First-principles data

Q: What does CCSD(T)//ωB97X-D3(BJ) give for the gas-phase ion-pair formation e⁻ + Me2CO → CH3C(O)CH2⁺ (rearranged) + H⁻ + e⁻ (parent molecule: acetone) (remark: not checked against measurements)?
A: The thermodynamic threshold (T = 0 K) is 10.11 eV.

Q: What does CCSD(T)//ωB97X-D3(BJ) give for the gas-phase dissociative ionization e⁻ + HfCl2(OMe) → HfCl2⁺ + OCH3 + 2 e⁻ (remark: not checked against measurements)?
A: The thermodynamic threshold (T = 0 K) is 12.89 eV.

Q: What does PBE0-D3(BJ)//ωB97X-D3(BJ) give for the gas-phase dissociative electron attachment e⁻ + NbCl4(NHMe) → NbCl4 + NHMe⁻ (remark: not checked against measurements)?
A: The thermodynamic threshold (T = 0 K) is 2.26 eV.

Q: What does CCSD(T)//ωB97X-D3(BJ) give for electron-impact dissociative attachment of GaFCl2 gas forming GaFCl and Cl⁻ (remark: not checked against measurements)?
A: The thermodynamic threshold (T = 0 K) is 0.65 eV.

Q: What does ωB97M-V//ωB97X-D3(BJ) give for the gas-phase dissociative electron attachment e⁻ + Ti(OH) → Ti + OH⁻ (remark: not checked against measurements; a ground state's spin is unsure)?
A: The thermodynamic threshold (T = 0 K) is 2.66 eV.

Task: estimate the CCSD(T)//ωB97X-D3(BJ) result for dissociative electron attachment to gas-phase Si3H8 producing Si2H5⁻ and SiH3 (remark: not checked against measurements).
Answer: thermodynamic threshold (T = 0 K) 1.38 eV

Q: What does PBE0-D3(BJ)//ωB97X-D3(BJ) give for the gas-phase dissociative ionization e⁻ + Zn(O2CH) → Zn + O2CH⁺ (rearranged) + 2 e⁻ (remark: not checked against measurements)?
A: The thermodynamic threshold (T = 0 K) is 9.74 eV.

Task: estimate the ωB97M-V//ωB97X-D3(BJ) result for the gas-phase dissociative electron attachment e⁻ + InMe3(NMe3) → InMe3⁻ + NMe3 (remark: not checked against measurements).
Answer: thermodynamic threshold (T = 0 K) 0.63 eV

Q: What does B2GP-PLYP-D3(BJ)//ωB97X-D3(BJ) give for the gas-phase dissociative electron attachment e⁻ + SO(OH) → S(OH)⁻ + O (remark: not checked against measurements)?
A: The thermodynamic threshold (T = 0 K) is 3.35 eV.

Q: What does B2GP-PLYP-D3(BJ)//ωB97X-D3(BJ) give for Br-atom loss on electron ionization of gaseous CoBr(CO)3 (products: Co(CO)3⁺ + Br + 2 e⁻) (remark: not checked against measurements; a ground state's spin is unsure)?
A: The thermodynamic threshold (T = 0 K) is 10.23 eV.

Q: What does ωB97M-V//ωB97X-D3(BJ) give for the gas-phase dissociative electron attachment e⁻ + nBuOH → CH3CH2CH2CH2O⁻ + H (parent molecule: 1-butanol) (remark: not checked against measurements)?
A: The thermodynamic threshold (T = 0 K) is 2.68 eV.

Q: What does B2GP-PLYP-D3(BJ)//ωB97X-D3(BJ) give for the gas-phase dissociative electron attachment e⁻ + CoCp → Co⁻ + Cp (remark: not checked against measurements)?
A: The thermodynamic threshold (T = 0 K) is 2.12 eV.

Q: What does B2GP-PLYP-D3(BJ)//ωB97X-D3(BJ) give for the gas-phase dissociative ionization e⁻ + SiH3(CH2SiMe3) → SiH3 + CH2SiMe3⁺ (rearranged) + 2 e⁻ (remark: not checked against measurements)?
A: The thermodynamic threshold (T = 0 K) is 10.16 eV.

Task: estimate the CCSD(T)//ωB97X-D3(BJ) result for the gas-phase ion-pair formation e⁻ + Mo(Me-amd) → Mo⁺ + Me-amd⁻ + e⁻ (Me-amd: N,N'-dimethylacetamidinato) (remark: not checked against measurements).
Answer: thermodynamic threshold (T = 0 K) 8.09 eV

Task: estimate the r²SCAN-D4//ωB97X-D3(BJ) result for F-atom loss on electron ionization of gaseous CoOF (products: CoO⁺ + F + 2 e⁻) (remark: not checked against measurements).
Answer: thermodynamic threshold (T = 0 K) 13.86 eV

Q: What does PBE0-D3(BJ)//ωB97X-D3(BJ) give for ion-pair production in the gas phase (e + SOBr → SO⁺ + Br⁻ + e) (remark: not checked against measurements)?
A: The thermodynamic threshold (T = 0 K) is 9.18 eV.

Task: estimate the PBE0-D3(BJ)//ωB97X-D3(BJ) result for the gas-phase dissociative electron attachment e⁻ + SiCl2(OMe2) → SiCl2⁻ + Me2O (remark: not checked against measurements).
Answer: thermodynamic threshold (T = 0 K) -0.64 eV

Q: What does ωB97M-V//ωB97X-D3(BJ) give for electron-impact ion-pair formation from gas-phase AuCl(PH3) producing AuCl⁻ and PH3⁺ (remark: not checked against measurements)?
A: The thermodynamic threshold (T = 0 K) is 10.09 eV.

Task: estimate the PBE0-D3(BJ)//ωB97X-D3(BJ) result for the gas-phase ion-pair formation e⁻ + Zr(OMe)4(NH3) → Zr(OMe)4⁻ + NH3⁺ + e⁻ (remark: not checked against measurements).
Answer: thermodynamic threshold (T = 0 K) 11.01 eV

Q: What does B2GP-PLYP-D3(BJ)//ωB97X-D3(BJ) give for the reaction SnF4(AsH3)(g) + e⁻ → SnF4(g) + AsH3⁺(g) + 2e⁻ (remark: not checked against measurements)?
A: The thermodynamic threshold (T = 0 K) is 10.16 eV.

Task: estimate the PBE0-D3(BJ)//ωB97X-D3(BJ) result for the gas-phase ion-pair formation e⁻ + AlCl2(OtBu) → AlCl(OtBu)⁺ (rearranged) + Cl⁻ + e⁻ (remark: not checked against measurements).
Answer: thermodynamic threshold (T = 0 K) 8.37 eV

Task: estimate the ωB97M-V//ωB97X-D3(BJ) result for the gas-phase dissociative ionization e⁻ + CuCp → Cu⁺ + Cp + 2 e⁻ (remark: not checked against measurements).
Answer: thermodynamic threshold (T = 0 K) 10.08 eV

Q: What does PBE0-D3(BJ)//ωB97X-D3(BJ) give for the ionizing collision of an electron with a free InBr3(CO) molecule producing InBr2(CO) + Br⁺ + 2e (remark: not checked against measurements)?
A: The thermodynamic threshold (T = 0 K) is 14.98 eV.

Q: What does r²SCAN-D4//ωB97X-D3(BJ) give for electron-impact dissociative attachment of YCl3(C2H4) gas forming YCl2(C2H4) and Cl⁻ (remark: not checked against measurements)?
A: The thermodynamic threshold (T = 0 K) is 1.10 eV.

Q: What does B2GP-PLYP-D3(BJ)//ωB97X-D3(BJ) give for the gas-phase dissociative ionization e⁻ + SiMe(CF3) → SiMe⁺ + CF3 + 2 e⁻ (remark: not checked against measurements)?
A: The thermodynamic threshold (T = 0 K) is 10.00 eV.

Q: What does B2GP-PLYP-D3(BJ)//ωB97X-D3(BJ) give for the gas-phase dissociative electron attachment e⁻ + SnBrI → SnI⁻ + Br (remark: not checked against measurements)?
A: The thermodynamic threshold (T = 0 K) is 1.86 eV.

Q: What does CCSD(T)//ωB97X-D3(BJ) give for the gas-phase dissociative ionization e⁻ + HfMe2 → HfMe + CH3⁺ + 2 e⁻ (remark: not checked against measurements; the spin-orbit correction may lower a closed shell slightly too much)?
A: The thermodynamic threshold (T = 0 K) is 12.85 eV.

Task: estimate the PBE0-D3(BJ)//ωB97X-D3(BJ) result for the gas-phase dissociative electron attachment e⁻ + MgH(iPr) → Mg(iPr)⁻ + H (remark: not checked against measurements).
Answer: thermodynamic threshold (T = 0 K) 1.84 eV

Q: What does B2GP-PLYP-D3(BJ)//ωB97X-D3(BJ) give for the gas-phase dissociative electron attachment e⁻ + n-C3F7OCH3 → CF3CF2CF2OCH2⁻ + H (parent molecule: heptafluoropropyl methyl ether) (remark: not checked against measurements)?
A: The thermodynamic threshold (T = 0 K) is 3.20 eV.

Q: What does B2GP-PLYP-D3(BJ)//ωB97X-D3(BJ) give for the gas-phase dissociative ionization e⁻ + ZrMe2 → ZrMe⁺ + CH3 + 2 e⁻ (remark: not checked against measurements; a ground state's spin is unsure)?
A: The thermodynamic threshold (T = 0 K) is 9.06 eV.

Task: estimate the B2GP-PLYP-D3(BJ)//ωB97X-D3(BJ) result for the gas-phase dissociative ionization e⁻ + InH2(hmds) → InH2⁺ + hmds + 2 e⁻ (hmds: bis(trimethylsilyl)amido) (remark: not checked against measurements).
Answer: thermodynamic threshold (T = 0 K) 10.33 eV

Q: What does B2GP-PLYP-D3(BJ)//ωB97X-D3(BJ) give for the gas-phase dissociative electron attachment e⁻ + W(O)Me → WO⁻ + CH3 (remark: not checked against measurements)?
A: The thermodynamic threshold (T = 0 K) is 1.79 eV.